Simulation summary

Formula, Symmetry, Functional, Result
tetragonal BaFLaS₂, #129, optPBE-vdW, energy of formation -2.9 eV/atom
tetragonal Cu₆GaHf, #123, PET-OMat-S (machine-learned potential), elastic constant C44 75.16 GPa; Poisson's ratio (Hill average) 0.355; longitudinal speed of sound in a polycrystal 4.319 km/s; transverse speed of sound in a polycrystal 2.049 km/s; elastic Debye temperature 287.5 K